DFT results

Cs2PoI6 (I4/m) by DFT-r2SCAN (remark: without LO-TO splitting) -> highest phonon wavenumber at q = 0 (without LO–TO splitting) 137 cm⁻¹
strontium thioaluminate (SrAl2S4) (I422, No. 97) by r²SCAN+D3(BJ) (remark: without LO-TO splitting) -> highest phonon wavenumber at q = 0 (without LO–TO splitting) 523 cm⁻¹
LaInSeS (Pm, No. 6) by DFT-HSE06 (remark: without LO-TO splitting) -> highest phonon wavenumber at q = 0 (without LO–TO splitting) 205 cm⁻¹
ZrTiPt2Si2 (P-4m2, No. 115) by r²SCAN+D3(BJ) (remark: without LO-TO splitting) -> highest phonon wavenumber at q = 0 (without LO–TO splitting) 362 cm⁻¹
In4Sb2S3 (P-3m1, No. 164) by HSE06+D3(BJ) (remark: without LO-TO splitting) -> highest phonon wavenumber at q = 0 (without LO–TO splitting) 284 cm⁻¹
NiCuTe (F-43m, No. 216), at a pressure of 15 GPa by DFT-PBEsol (remark: without LO-TO splitting) -> highest phonon wavenumber at q = 0 (without LO–TO splitting) 275 cm⁻¹
Ca2Ge3O8 (C2/m) by DFT-PBEsol (remark: without LO-TO splitting) -> highest phonon wavenumber at q = 0 (without LO–TO splitting) 683 cm⁻¹
chalcopyrite zinc silicon diarsenide, at a pressure of 1.5 GPa by DFT-PBEsol (remark: without LO-TO splitting) -> highest phonon wavenumber at q = 0 (without LO–TO splitting) 399 cm⁻¹
ZrCoNiSi2 (I-4m2), -2% uniaxial strain along [001] by DFT-r2SCAN (remark: without LO-TO splitting) -> highest phonon wavenumber at q = 0 (without LO–TO splitting) 515 cm⁻¹
MnAlH6 (R-3, No. 148) by HSE03 (remark: doubtful: it relaxed to a cell whose proportions differ from the given one's by over 8%; without LO-TO splitting) -> highest phonon wavenumber at q = 0 (without LO–TO splitting) 1914 cm⁻¹
Zr2VFe3 (R-3m, No. 166) by DFT-PBEsol (remark: without LO-TO splitting) -> highest phonon wavenumber at q = 0 (without LO–TO splitting) 328 cm⁻¹
MgZn3Se2Te2 (P3m1, No. 156) by DFT-r2SCAN (remark: without LO-TO splitting) -> highest phonon wavenumber at q = 0 (without LO–TO splitting) 324 cm⁻¹
cubic tetranickel nitride by DFT-r2SCAN (remark: without LO-TO splitting) -> highest phonon wavenumber at q = 0 (without LO–TO splitting) 553 cm⁻¹
BaMg3La2 (P4/mmm, No. 123), under uniaxial strain of -4.5% in the [110] direction by DFT-HSE06 (remark: without LO-TO splitting) -> highest phonon wavenumber at q = 0 (without LO–TO splitting) 214 cm⁻¹
L10 AuCu, under uniaxial strain of -2% in the [100] direction by PET-OMAD-S (machine-learned potential) (remark: without LO-TO splitting) -> highest phonon wavenumber at q = 0 (without LO–TO splitting) 198 cm⁻¹
Sc6RuP2 (P-62m, No. 189) by DFT-PBEsol (remark: without LO-TO splitting) -> highest phonon wavenumber at q = 0 (without LO–TO splitting) 298 cm⁻¹